Within r²SCAN+SOC, lead carbide (Pb3C) [Cmme] (remark: doubtful: it includes the strain energy of another functional's geometry) is found to have an energy of formation of 0.9 eV per atom.